First-principles data

[LDA] HfZrMo4 (F-43m), W substituting for Mo, 25% W: density of states within about 0.4 eV of the Fermi energy = 0.564 states/eV per atom
[GGA-PBEsol] B3 aluminium phosphide, (110) face, t_film = 5.8 Å: surface energy σ = 1.06 J/m2
[GGA-PBE] AlAgRhRu (F-43m, no. 216), (110) face, t_film = 8.7 Å: surface energy σ = 1.50 J/m2
[r²SCAN+rVV10] diindium tritelluride (R-3m, no. 166), sheet, layer number N = 1: vacuum work function = 5.59 eV
[GGA-PBE] MgZnO2 (Pmn21), N substituting for O (next to 1 Mg and 3 Zn), under +1% of biaxial strain in the (001) plane ({100} on the underlying tetragonal axes), 25% N (remark: doubtful: the moment doesn't fit the electron count, so bands are partly filled on this k-mesh): M_tot per cell = 0.656 μ_B, maximum spin magnetic moment on a single atom = 0.301 μ_B
[r²SCAN] MgRbBO3 (P63/mmc), substitutional Zn impurity at the B site, 1 of 6 replaced: cell parameter a = 5.437 Å, c lattice constant = 5.708 Å, ⟨d_NN⟩ (dopant site, 3-fold coordination) = 1.843 Å, ΔV/V (per-atom volumes) = 4.893 %
[PET-OMat-S (machine-learned potential)] PtMnSb (F-43m, no. 216), neutral Mn monovacancy (VMn), 24 atoms per supercell, pure elements as reference: defect formation enthalpy ΔH_f = 0.85 eV
[GGA-PBEsol] CeS (Fm-3m), (110) surface, 5.9 Å film: density of states within about 0.2 eV of the Fermi energy = 3.390 states/eV per atom
[GGA-PBE] zinc-blende aluminum nitride, (110) face, t_film = 4.7 Å: avg. NN distance r_NN = 1.836 Å, slab thickness between the outermost nuclei = 3.128 Å, shortest interatomic distance = 1.803 Å
[GGA-PBE] Ga2AlP3 (P3m1), Ge substituting for Ga (site 1 of 2), 1 in 8 (remark: doubtful: it includes the strain energy of another functional's geometry): substitution energy E_sub = 1.49 eV
[PBE+D3] Zn2CdTe3 (P3m1, no. 156), (11-20) face, t_film = 6.5 Å: calculated band gap E_g = 1.52 eV
[SevenNet-l3i5 (machine-learned potential)] Al4CuPt (R-3m, no. 166), neutral Cu self-interstitial (Cu_{i}), 24 atoms per supercell, pure elements as reference: defect formation enthalpy ΔH_f = -0.35 eV
[PET-OMat-S+D3(BJ) (machine-learned potential)] Ti2N2ClBr (R3m), sheet, 1 layer: heat of formation = -1.58 eV atom⁻¹
[GGA-PBE] Cs2PbGeBr6 (I4/m): mean atomic volume = 38.8 Å3/atom
[r²SCAN+rVV10] GeBi2Se2Te2 (R3m, no. 160), sheet, layer number N = 1 (remark: doubtful): ionization potential (IP) = 4.56 eV
[GGA-PBEsol] In6PSb5 (P-3m1, no. 164), (10-10) face, t_film = 7.3 Å (remark: doubtful: it includes the strain energy of another functional's geometry): surface energy σ = 0.47 J/m2
[GGA-PBEsol] WTaC2 (Pmm2, no. 25): density of states within about 0.4 eV of the Fermi energy = 0.539 states/eV per atom
[GGA-PBE] SiAl2 (P-3m1), (10-10) surface, 17.2 Å film: surface energy σ = 0.81 J/m2
[GGA-PBEsol] Al5P3As2 (R3m) (remark: without LO-TO splitting): ω_max(Γ) = 459 cm^-1
[r²SCAN] Ga2AsBr (Pmn2_1, no. 31): mean atomic volume = 28.6 Å3/atom
[r²SCAN+SOC] monoclinic hafnia, (001) face, t_film = 13.2 Å: ionization potential (IP) = 7.38 eV
[r²SCAN+rVV10] 6R-PbI2 (R-3m), sheet, 2 layers: ionization potential (IP) = 6.55 eV
[GGA-PBE] WTa (Pm-3m, no. 221), (110) face, t_film = 9.2 Å: avg. NN distance r_NN = 2.753 Å, slab thickness between the outermost nuclei = 6.793 Å, shortest interatomic distance = 2.745 Å
[GGA-PBE] Mg2Cd2Se3Te (P3m1): mean atomic volume = 30.1 Å3/atom